DFT results

| Crystal | System | Functional | Wiberg index of the scissile Ga–N bond to the leaving group | IAO net charge q(Ga) of the central atom [e] | IAO charge on the leaving N [e] | E_HOMO [eV] | LUMO energy (may be a diffuse state) [eV] |
|---|---|---|---|---|---|---|---|
| Ga(OH)2(H2O)-NHGa(OH)2(H2O) in an aqueous medium | before any attack on the bond shown by the dash | ωB97M-V/SMD//B3LYP-D4 | 0.54 | 1.39 | -0.96 | -10.765 | 0.337 |